Simulation summary

Al3NiRu2 (P-3m1) by HSE12s -> softest optical mode frequency at q = 0 (negative if unstable) 209.3 1/cm
IrNaK2H6 (Fm-3m), +1.6% biaxial strain in the (110) plane, other dimensions held by PBEsol -> softest optical mode frequency at q = 0 (negative if unstable) 110.1 1/cm, direction-averaged optical dielectric constant 3.518, isotropically averaged refractive index n(λ → ∞) 1.876
ZrSe3 (P21/m), +2% uniaxial strain along [010] by rVV10 -> softest optical mode frequency at q = 0 (negative if unstable) 39.69 1/cm
Ba3Lu2Se6 (I4/mmm) by PBEsol -> softest optical mode frequency at q = 0 (negative if unstable) 19.63 1/cm
CaZn2Ga2N4 (Cm) by PET-OMat-S (machine-learned potential) -> softest optical mode frequency at q = 0 (negative if unstable) 94.73 1/cm
LaAcNa2Se4 (P2/m) by r²SCAN -> softest optical mode frequency at q = 0 (negative if unstable) 47.48 1/cm, direction-averaged optical dielectric constant 5.130, isotropically averaged refractive index n(λ → ∞) 2.265
RhCo4 (I4/m), +2% biaxial strain in the (001) plane by r²SCAN -> softest optical mode frequency at q = 0 (negative if unstable) 170.6 1/cm
In6N3PAs2 (P31m), at 8 GPa by r²SCAN -> softest optical mode frequency at q = 0 (negative if unstable) 42.24 1/cm
Zn4CaSe4Te (Imm2) by PBEsol -> softest optical mode frequency at q = 0 (negative if unstable) 23.32 1/cm
InGaTe3 (Cmc21), +4.5% uniaxial strain along [100] by PET-MAD-S 1.6+D3(BJ) (machine-learned potential) -> softest optical mode frequency at q = 0 (negative if unstable) 19.92 1/cm
HgAg3Ti4 (I4/mmm) by HSE06 -> softest optical mode frequency at q = 0 (negative if unstable) 81.21 1/cm
RhSrO6I (P312) by MACE-MPA-0+D3(BJ) (machine-learned potential) -> softest optical mode frequency at q = 0 (negative if unstable) 118.8 1/cm
Ca2RhPt3 (R-3m) by PET-OMat-S (machine-learned potential) -> softest optical mode frequency at q = 0 (negative if unstable) 78.27 1/cm
Zn4CdMgTe6 (P3m1) by PET-OMAD-S (machine-learned potential) -> softest optical mode frequency at q = 0 (negative if unstable) 21.52 1/cm, mean κ_lat (T = 300 K) 5.387 W/mK, κL perpendicular to c at 300 K 5.777 W/mK, lattice contribution to the c-axis thermal conductivity at 300 K 4.607 W/mK, directionally averaged lattice thermal conductivity at 300 K without isotope scattering 5.541 W/mK
Fe3Ti2P2 (R3m) by HSE06 -> softest optical mode frequency at q = 0 (negative if unstable) 209.1 1/cm
Al2BAs3 (I-4m2) by r²SCAN -> softest optical mode frequency at q = 0 (negative if unstable) 94.25 1/cm, mean κ_lat (T = 300 K) 46.57 W/mK, κL perpendicular to c at 300 K 52.30 W/mK, directionally averaged lattice thermal conductivity at 300 K without isotope scattering 46.89 W/mK